Calculated properties

PET-OMAD-S (machine-learned potential) predicts that PtRh2Ir (P4/mmm) has a ΔHf of -0.04 eV per atom.

HSE06 gives Heusler GaPd2Sc (110) (20.0 Å thick) a calculated band gap of 0.00 eV.

HSE06 gives CaZn4Al2 (I4/mmm) a DOS near EF (about ±0.4 eV) of 0.357 states/eV per atom.

optB88-vdW predicts that Y6As5Bi (010) (C2/m) (12.4 Å thick) has a calculated band gap of 0.00 eV.

RS-DDH gives Zn at the Ni position (Zn_Ni) in O1-NiO2 (x_Zn = 5.56%) (remark: doubtful) a calculated maximum bandgap in the neighbourhood of the Fermi energy of 0.981 eV.

EAM (force field) predicts that Al6AgNiPt2 (P3m1) has a mean atomic volume of 16.8 Å^3/atom.

PBEsol+D3 predicts that Ag3I2ClBr6 (C2/m) (remark: doubtful: it includes the strain energy of another functional's geometry) has a mixing enthalpy with respect to C2/m AgIBr2 and C2/m AgClBr2 of 5.925 meV/atom.

HSE06 predicts that PtIr8 (C2/m) has a DOS near EF (about ±0.4 eV) of 0.738 states/eV per atom.

r2SCAN predicts that a neutral O-site vacancy (V_O) (site 2 of 8) in TiHfSi2O8 (Cm) (supercell of 36 atoms) (remark: doubtful: the result may have an error that comes from the set-up or the analysis) has an avg. 1NN radial relaxation around the defect (+ outward, − inward) of 0.093 Å.

r2SCAN+SOC predicts that orthorhombic Mo2C has a DOS near EF (about ±0.4 eV) of 0.549 states/eV per atom.

PBEsol predicts that Ir6Nb7 (10-11) (R-3m) (4.5 Å thick) has a work function φ of 4.32 eV.

HSE06 gives FeTi2Si2 (C2/m) (remark: doubtful: the average over energy may be far from the value at the Fermi level itself, and can even change the other way) a DOS near EF (about ±0.4 eV) of 0.338 states/eV per atom.

MACE-MPA-0 (machine-learned potential) gives CrRh (Cmmm) an arithmetic mean of the Voigt and Reuss shear moduli of 110.5 GPa, a Hill-averaged Young's modulus of 281.0 GPa, a Poisson's ratio (Voigt–Reuss–Hill average) of 0.271, a longitudinal sound velocity vl (polycrystalline) of 5.986 km s⁻¹, a transverse elastic wave velocity in the polycrystal of 3.353 km s⁻¹ and a θD from elastic constants of 471.6 K.

rVV10 predicts that Sb substituting for Te (next to 3 Ti) in TiMnTe4 (P-3m1) (1 in 16) has a ΔE_sub of 0.94 eV.

PET-MAD-S 1.6 (machine-learned potential) predicts that AlIr2Ta2Sb (I-42d) has a C44 of 78.84 GPa, a Poisson's ratio (Voigt–Reuss–Hill average) of 0.314, a longitudinal sound velocity vl (polycrystalline) of 4.571 km s⁻¹, a transverse elastic wave velocity in the polycrystal of 2.383 km s⁻¹ and a θD from elastic constants of 297.3 K.

r2SCAN gives a neutral Sb-site vacancy (V_Sb) in double perovskite LuBa2SbO6 (supercell of 40 atoms) an avg. 1NN radial relaxation around the defect (+ outward, − inward) of 0.152 Å and a largest atomic shift in the host crystal of 0.152 Å.

LDA predicts that rocksalt TmAs (110) (Fm-3m) (6.1 Å thick) has a spin polarization near EF of -89.74 % and a largest single-site spin moment (m_max) of 1.465 μ_B.

r2SCAN+D3(BJ)-ATM predicts that GaInSe3 (010) (Cc) (17.9 Å thick) has a calculated smallest direct gap of 1.507 eV.

HSE06 predicts that Sr7CaNi2S12 (R32) has an average electron effective mass of 0.64 m₀.

r2SCAN gives Li6NCl3 (P-3m1) a calculated maximum bandgap in the neighbourhood of the Fermi energy of 2.580 eV and a calculated ε(lowest unoccupied) − ε(highest occupied) of 2.580 eV.

PBEsol gives P at the Se position (P_Se) in Y3Sb2Se (P-3m1) (substituted fraction x = 1/4) a DOS near EF (about ±0.4 eV) of 0.271 states/eV per atom.

HSE06 predicts that AgCoY4 (110) (C2/c) (13.5 Å thick) (remark: doubtful: it includes the strain energy of another functional's geometry) has a surface energy of 0.80 J/m^2.

optB86b-vdW gives a (100) thin film of GaVHf (thickness t ≈ 9 Å (ordered-cell indices)) a work function φ of 4.10 eV.

PBEsol gives Fe substituting for Co in Co2NiGa3 (P4/mmm) (1 in 8) a DOS near EF (about ±0.4 eV) of 0.565 states/eV per atom.

r2SCAN+rVV10 predicts that Pt at the Ru position (Pt_Ru) in Ru2MgGe2 (P4/mbm) (substituted fraction x = 1/12) has a DOS near EF (about ±0.4 eV) of 0.334 states/eV per atom.

HSE06 predicts that a neutral Se vacancy in a sheet of Pd5SnSe2 (32-atom cell) has a calculated ε(lowest unoccupied) − ε(highest occupied) of 0.000 eV.

SCAN+rVV10 predicts that a neutral Sb-on-Hf antisite (Sb_Hf) (15-fold site) in PtHf10Sb5 (C2) (32-atom host supercell, chemical potentials taken from the elemental phases) (remark: doubtful: it includes the strain energy of another functional's geometry) has a ΔEf of 1.67 eV.

HSE06 predicts that TiInTlKCl6 (R3) has a largest single-site spin moment (m_max) of 0.880 μ_B.

r2SCAN+SOC predicts that a neutral Ti-on-Pt antisite in TiIrPt2 (P4/mmm) (32-atom cell, from the pure elements) has a ΔEf of -0.52 eV.

HSE06 predicts that AlNi2Hf2As (I-42d) has a calculated density of 9.567 g/cm3, a mean nearest-neighbor separation of 2.524 Å, a cell length a of 5.837 Å, a cell parameter along the c axis of 11.74 Å and an average distance d_avg from As to the 4 nearest atoms of 2.515 Å.

HSE06 gives a neutral interstitial H atom (H_i) in Ta4CN (C2/m) (supercell of 36 atoms) a DOS near EF (about ±0.4 eV) of 0.316 states/eV per atom.

PET-OMat-S+D3(BJ) (machine-learned potential) gives HfSHBr (R3m) a mean atomic volume of 17.2 Å^3/atom.